Calculated properties

| Crystal | Space group | System | Theory | Remark | Result |
|---|---|---|---|---|---|
| hexagonal intermetallic Ba$_{5}$Ga$_{5}$Sn | P-6m2, no. 187 | (0001) biaxial strain, ε = +2.4% | PET-OMat-S (machine-learned potential) | - | E(ε) − E(0) 5.780 meV per atom; average in-plane normal stress (+ tensile, − compressive) 1.031 GPa |
| tetragonal La$_{2}$InO$_{2}$ (lanthanum indium oxide) | I4/mmm, no. 139 | (001) biaxial strain, ε = +0.8% | DFT-PBEsol | - | E(ε) − E(0) 0.744 meV per atom; average in-plane normal stress (+ tensile, − compressive) 0.678 GPa |
| monoclinic Sr$_{2}$CaGa$_{2}$As$_{4}$ (strontium calcium gallium arsenide) | C2/m, no. 12 | (001) biaxial strain, ε = -2.4% | DFT-r2SCAN | - | E(ε) − E(0) 10.05 meV per atom; average in-plane normal stress (+ tensile, − compressive) -2.699 GPa |
| monoclinic ordered Sn$_{0.5}$Ge$_{0.5}$Se | C2/m, no. 12 | under uniaxial strain of +2% in the [0001] direction, other dimensions fixed | DFT-r2SCAN | - | E(ε) − E(0) 2.581 meV per atom; axial stress under uniaxial loading (tensile positive) 1.819 GPa |
| rhombohedral Sr$_{2}$CuO$_{2}$I | R-3m, no. 166 | (0001) biaxial strain, ε = -2.4% | WC | - | E(ε) − E(0) 8.950 meV per atom; average in-plane normal stress (+ tensile, − compressive) -2.624 GPa |
| Pb2YNbO6 | C2/m | +1.6% biaxial strain in the (001) plane | DFT-r2SCAN | - | E(ε) − E(0) 4.425 meV per atom; average in-plane normal stress (+ tensile, − compressive) 3.152 GPa |
| rhombohedral Bi$_{8}$Te$_{3}$ (bismuth telluride) | R-3m, no. 166 | [0001] axis strained uniaxially by -3% | GFN1-xTB (tight binding) | - | E(ε) − E(0) 3.097 meV per atom; axial stress under uniaxial loading (tensile positive) -0.993 GPa |
| orthorhombic LaScAl$_{2}$O$_{6}$ (lanthanum scandium aluminum oxide) | Imm2, no. 44 | (001) biaxial strain, ε = -0.8% | MACE-MPA-0 (machine-learned potential) | - | E(ε) − E(0) 1.550 meV per atom; average in-plane normal stress (+ tensile, − compressive) -2.981 GPa |
| monoclinic ordered Hf$_{0.25}$Ti$_{0.75}$O$_{2}$ | Cm, no. 8 | (001) biaxial strain, ε = +2% | DFT-r2SCAN | - | E(ε) − E(0) 8.079 meV per atom; average in-plane normal stress (+ tensile, − compressive) 5.500 GPa |
| 3R-GaSe | - | [1-100] axis strained uniaxially by +0.8% | PET-OMat-S+D3(BJ) (machine-learned potential) | - | E(ε) − E(0) 0.404 meV per atom; axial stress under uniaxial loading (tensile positive) 0.655 GPa |
| trigonal Hg$_{6}$S$_{4}$SeTe | P3m1, no. 156 | [11-20] axis strained uniaxially by -3% | DFT-PBEsol | - | E(ε) − E(0) 3.045 meV per atom; axial stress under uniaxial loading (tensile positive) -1.216 GPa |
| rhombohedral YSc$_{4}$N$_{5}$ (yttrium scandium nitride) | R-3m, no. 166 | [1-100] axis strained uniaxially by -1% | MACE-MPA-0 (machine-learned potential) | - | E(ε) − E(0) 1.357 meV per atom; axial stress under uniaxial loading (tensile positive) -3.570 GPa |
| beta-TeO$_{3}$ | - | under +6.75% shear between [1-100] and [11-20] | DFT-r2SCAN | - | E(ε) − E(0) 20.57 meV per atom; τ 8.446 GPa |
| Pb6STe5 | C2/m | +2% biaxial strain in the (010) plane | PET-OMat-S (machine-learned potential) | - | E(ε) − E(0) 5.390 meV per atom; average in-plane normal stress (+ tensile, − compressive) 1.229 GPa |
| cubic K$_{2}$SnCl$_{6}$ | Fm-3m, no. 225 | (001) biaxial strain, ε = +1% | PET-OMat-S (machine-learned potential) | - | E(ε) − E(0) 0.294 meV per atom; average in-plane normal stress (+ tensile, − compressive) 0.161 GPa |
| monoclinic PbAs (lead arsenide) | C2/m, no. 12 | [001] axis strained uniaxially by -4.5% | rev-vdW-DF2 | doubtful | E(ε) − E(0) 11.65 meV per atom |
| cubic spinel Ge$_{2}$SiN$_{4}$ | - | (001) plane strained biaxially by -2.25%, remaining dimensions unchanged | DFT-PBEsol | - | E(ε) − E(0) 19.88 meV per atom; average in-plane normal stress (+ tensile, − compressive) -15.54 GPa |
| cubic ordered Zr$_{0.5}$Ti$_{0.5}$Ir$_{3}$ | Fm-3m, no. 225 | [001] axis strained uniaxially by -0.8% | PET-MAD-S 1.6 (machine-learned potential) | - | E(ε) − E(0) 0.967 meV per atom; axial stress under uniaxial loading (tensile positive) -2.490 GPa |
| orthorhombic In$_{7}$P$_{3}$As$_{3}$Sb | Imm2, no. 44 | under +3.38% shear between [100] and [001] | GFN1-xTB (tight binding) | - | E(ε) − E(0) -2.082 meV per atom; τ 0.636 GPa |
| monoclinic In$_{3}$PAsSb | Pm, no. 6 | (001) biaxial strain, ε = -1% | DFT-PBEsol | - | E(ε) − E(0) 2.053 meV per atom; average in-plane normal stress (+ tensile, − compressive) -1.125 GPa |
| monoclinic BaHfAsPO$_{8}$ | Cm, no. 8 | (100) biaxial strain, ε = +1.6% | DFT-PBEsol | - | E(ε) − E(0) 3.285 meV per atom; average in-plane normal stress (+ tensile, − compressive) 2.351 GPa |
| chalcopyrite ZnSnP$_{2}$ | - | (110) biaxial strain, ε = +2% | PBEsol+D3 | - | E(ε) − E(0) 8.739 meV per atom; average in-plane normal stress (+ tensile, − compressive) 3.061 GPa |
| BaSrZrTiO6 | F-43m | +1.5% uniaxial strain along [001] | DFT-PBEsol | - | E(ε) − E(0) 2.471 meV per atom; axial stress under uniaxial loading (tensile positive) 3.987 GPa |
| PtNi7 | P-6m2 | +0.5% uniaxial strain along [11-20] | MEAM (force field) | - | E(ε) − E(0) 0.189 meV per atom; axial stress under uniaxial loading (tensile positive) 1.036 GPa |
| Mg2ZnHgSe4 | Cm | -1% uniaxial strain along [100] | BEEF-vdW | - | E(ε) − E(0) 0.507 meV per atom; axial stress under uniaxial loading (tensile positive) -0.577 GPa |
| trigonal InSiTe$_{3}$ | P-31m, no. 162 | (0001) plane strained biaxially by +1%, remaining dimensions unchanged | SevenNet-l3i5+D3(BJ) (machine-learned potential) | - | E(ε) − E(0) 1.507 meV per atom; average in-plane normal stress (+ tensile, − compressive) 0.773 GPa |
| tetragonal intermetallic Pd$_{6}$AuCu | P4/mmm, no. 123 | [001] axis strained uniaxially by -2.4% | DFT-r2SCAN | - | E(ε) − E(0) 2.383 meV per atom; axial stress under uniaxial loading (tensile positive) -1.908 GPa |
| rhombohedral ordered Cd$_{0.5}$Zn$_{0.5}$Te | R3m, no. 160 | (0001) biaxial strain, ε = -2% | vdW-DF-cx+U | - | E(ε) − E(0) 6.087 meV per atom; average in-plane normal stress (+ tensile, − compressive) -1.607 GPa |
| tetragonal intermetallic V$_{4}$CrMn | P4/mmm, no. 123 | (100) plane strained biaxially by +2.4%, remaining dimensions unchanged | DFT-r2SCAN | doubtful | E(ε) − E(0) 22.02 meV per atom |
| orthorhombic SrSnO$_{3}$ (strontium tin oxide) | Imma, no. 74 | [010] axis strained uniaxially by +3.6% | MACE-MPA-0 (machine-learned potential) | - | E(ε) − E(0) 9.836 meV per atom; axial stress under uniaxial loading (tensile positive) 6.096 GPa |
| Cu2HfSSe2 | C2/m | +2.4% uniaxial strain along [010], other dimensions held | BEEF-vdW | - | E(ε) − E(0) 3.659 meV per atom; axial stress under uniaxial loading (tensile positive) 2.400 GPa |
| orthorhombic intermetallic MgZrPt$_{4}$Ga$_{2}$ | Amm2, no. 38 | (001) plane strained biaxially by +3%, remaining dimensions unchanged | PET-OMAD-S (machine-learned potential) | - | E(ε) − E(0) 29.84 meV per atom; average in-plane normal stress (+ tensile, − compressive) 9.153 GPa |